According to DFT-PBEsol, trigonal CuZn$_5$O$_6$ [P3m1, no. 156] (remark: doubtful: the cell isn't fully relaxed) has a density of states within about 0.4 eV of the Fermi level of 0.278 states/eV per atom, a spin polarisation near the Fermi level of -21.99 % and a largest spin moment on one atom of 0.258 μB.

According to optB88-vdW, triclinic Ag$_3$AuHg$_2$O$_8$ [P-1, no. 2] (remark: doubtful: it includes the strain energy of another functional's geometry) has an energy of formation of -0.49 eV per atom.

At the PET-MAD-S 1.6 (machine-learned potential) level, monoclinic RbCdInI$_4$Br$_2$ [C2, no. 5] (biaxially strained by +0.75% in the (001) plane) shows an energy relative to the unstrained cell of 0.392 meV/atom and a mean in-plane stress, positive in tension of 0.199 GPa.

At the BEEF-vdW level, monoclinic SBN50 (BaSrNb$_4$O$_{12}$) [P2/m, no. 10] (biaxially strained by -2.4% in the (100) plane) shows a mean electron mass of 1.21 electron masses.

At the DFT-PBEsol level, tetragonal In$_3$GaAs$_4$ [I4/mmm, no. 139] (biaxially strained by +0.8% in the (001) plane) shows a density of states within about 0.2 eV of the Fermi level of 0.552 states/eV per atom, an energy relative to the unstrained cell of 1.462 meV/atom and a mean in-plane stress, positive in tension of 1.351 GPa.

At the DFT (r2SCAN) level, orthorhombic Li$_3$ClI$_2$ [Imm2, no. 44] shows a volume of 28.1 Å³ per atom.

According to DFT-PBEsol, Fe9Co2Pd [P4/mmm] has a density of states within about 0.4 eV of the Fermi level of 0.810 states/eV per atom, a spin polarisation near the Fermi level of -24.82 %, a largest spin moment on one atom of 2.658 μB, a magnetocrystalline anisotropy (positive for an easy axis) of 0.005 meV/atom, a magnetocrystalline anisotropy per volume (positive for an easy axis) of 0.075 MJ/m³ and an orbital moment of the most magnetic element of 0.050 μB.

According to DFT-PBEsol, Ca2MgAg4Cd3 [P-4m2] has a lowest optical phonon at the zone centre (negative if imaginary) of 42.63 cm⁻¹.

According to B3LYP, CdInPS [R3m] has a volume of 26.8 Å³ per atom.

At the hybrid DFT (HSE06) level, cubic CaZn [Pm-3m, no. 221] shows a volume of 25.4 Å³ per atom.

According to PET-OMat-S (machine-learned potential), Bi2CN2O2 [P-3m1] (+2.4% biaxial strain in the (10-10) plane) has a volume of 16.3 Å³ per atom.

According to DFT-PBEsol, MgBe3Se4 [P-43m] (-3% biaxial strain in the (001) plane) has a volume of 18.5 Å³ per atom.

At the DFT-PBEsol level, monoclinic NaBiSn$_2$O$_6$ [C2/m, no. 12] shows a hole mass (harmonic mean over directions) of 2.933 m_e, a shear modulus (Hill average) of 29.16 GPa, a Young's modulus (Hill average) of 72.12 GPa, a Poisson's ratio (Hill average) of 0.237 and a longitudinal speed of sound in a polycrystal of 3.836 km/s.

According to DFT (r2SCAN), cubic MgTi$_3$N [Pm-3m, no. 221] has an energy of formation of -0.80 eV per atom.

According to DFT-PBEsol, tetragonal CoCuAl [I4mm, no. 107] (+1.5% [100] uniaxial strain, lateral dimensions fixed) has a density of states within about 0.2 eV of the Fermi level of 0.515 states/eV per atom and a mean Fermi velocity of 3.658 10⁵ m/s.

At the DFT (r2SCAN) level, orthorhombic Cd$_6$MgZnS$_6$Se$_2$ [Fmm2, no. 42] (biaxially strained by +1.2% in the (010) plane) shows a lattice constant a of 8.376 Å, a lattice constant b of 8.182 Å, a lattice constant c of 23.70 Å, a density of 4.558 g/cm³, a mean distance to the nearest neighbour of 2.506 Å and a shortest distance from Zn to its first shell of neighbours of 2.370 Å.